Ru monomer on Mo(110) with a quarter of the first-layer atoms replaced by Ni | transition-state theory on r2SCAN+rVV10 (remark: not checked against measurements; the added element's arrangement is assumed; the prefactor is assumed, and may be tenfold off) | exchange frequency per pathway with a surface atom at 25 °C 5.8e-06 s⁻¹ | exchange frequency per pathway with a surface atom at 100 °C 0.020 s⁻¹ | exchange frequency per pathway with a surface atom at 250 °C 220 s⁻¹ | exchange frequency per pathway with a surface atom at 400 °C 37000 s⁻¹
a single Cu adatom on Cu(111) with Mg in a quarter of its top layer | transition-state theory on PBEsol with r2SCAN+rVV10's prefactor (remark: not checked against measurements; the added element's arrangement is assumed; the prefactor is assumed, and may be tenfold off) | exchange frequency per pathway with a surface atom at 25 °C 0.0026 s⁻¹ | exchange frequency per pathway with a surface atom at 100 °C 3.1 s⁻¹ | exchange frequency per pathway with a surface atom at 250 °C 10000 s⁻¹ | exchange frequency per pathway with a surface atom at 400 °C 910000 s⁻¹
a single Mo adatom on two layers of pseudomorphic Ag on W(110) | transition-state theory on PBEsol with r2SCAN+rVV10's prefactor (remark: not checked against measurements; the added element's arrangement is assumed; the prefactor is assumed, and may be tenfold off) | exchange frequency per pathway with a surface atom at 25 °C 0.0067 s⁻¹ | exchange frequency per pathway with a surface atom at 100 °C 5.5 s⁻¹ | exchange frequency per pathway with a surface atom at 250 °C 11000 s⁻¹ | exchange frequency per pathway with a surface atom at 400 °C 780000 s⁻¹
Ru monomer on Ta(110) with a quarter of the first-layer atoms replaced by Ir | transition-state theory on PBEsol with r2SCAN+rVV10's prefactor (remark: not checked against measurements; the added element's arrangement is assumed; the prefactor is assumed, and may be tenfold off) | exchange frequency per pathway with a surface atom at 25 °C 0.023 s⁻¹ | exchange frequency per pathway with a surface atom at 100 °C 16 s⁻¹ | exchange frequency per pathway with a surface atom at 250 °C 26000 s⁻¹ | exchange frequency per pathway with a surface atom at 400 °C 1.6e+06 s⁻¹